First-principles data

| formula | space group | system | method | remark | result |
|---|---|---|---|---|---|
| Al₇Cu₃Ni₄ | #38 | - | GAM | doubtful: it includes the strain energy of another functional's geometry | E_f -0.5 eV atom⁻¹ |
| Ge₇Sn₅ | #143 | As dopant on a Ge site (next to 4 Sn), sublattice concentration 1/21 | PBEsol | - | DOS near E_F (about ±0.4 eV) 0.202 states/eV per atom |
| Co₃Ni₂Rh | #156 | (11-20) face, t_film = 5.1 Å | HSE06 | doubtful: the run may have ended in a false, metastable or unconverged electronic or spin state | net spin moment 1.5 μB per atom |
| Ca₃GaMg₂ | #65 | (010) face, t_film = 16.1 Å | r2SCAN | - | WF 3.0 eV |
| InIr₄Sc₈Zn | #12 | - | PET-OMat-S (machine-learned potential) | - | E_f -0.7 eV atom⁻¹ |
| Mo3Ni | Pm-3n | neutral Ni vacancy, 32-atom cell, Mo-rich | OFR2 | doubtful: it includes the strain energy of another functional's geometry | E_f 2.9 eV |
| AgGe₂Hf | #129 | (100) face, t_film = 9.6 Å | r2SCAN | - | WF 4.5 eV |
| MnTe₄Ti | #164 | Bi dopant on a Ti site, sublattice concentration 1/4 | r2SCAN | - | DOS near E_F (about ±0.4 eV) 0.374 states/eV per atom; electron spin polarization in an energy window around E_F 30.48 %; net magnetic moment of the simulation cell (spin only) 11.68 μB; max. atomic spin moment m_s 3.730 μB |
| Cd₃HgTe₇Zn₃ | #160 | - | r2SCAN | - | lattice parameter a 4.497 Å; unit-cell parameter c 77.60 Å |
| Zn3Se2Te | I-4m2 | (100) surface, 4.1 Å film | HSE06 | - | average nearest-neighbour interatomic distance 2.421 Å; film thickness t from the outermost nuclear positions 3.098 Å; minimum nearest-neighbour distance 2.377 Å |
| Zr3NbC2N2 | R-3m | (11-20) surface, 6.4 Å film | BEEF-vdW | - | WF 3.6 eV |
| Au₂V₃ | #139 | (110) face, t_film = 4.3 Å | TM | - | WF 4.6 eV |
| FeLa₂LiO₆ | #148 | Mo dopant on a Fe site, sublattice concentration 1/4 | PBEsol | not the ground state | net magnetic moment of the simulation cell (spin only) 8 μB; max. atomic spin moment m_s 2.041 μB |
| BaCaLi₂P₂ | #164 | (11-20) face, t_film = 4.4 Å | sX-LDA | - | computed band gap E_g 0.9 eV |
| CuRh₅Y₆ | #65 | (010) face, t_film = 7.2 Å | HISS | doubtful | DOS near E_F (about ±0.2 eV) 0.524 states/eV per atom |
| SrTe₂ | #140 | neutral Sr-site vacancy, Te-rich limit, 48-atom supercell | PET-MAD-S 1.6 (machine-learned potential) | - | E_f 0.8 eV |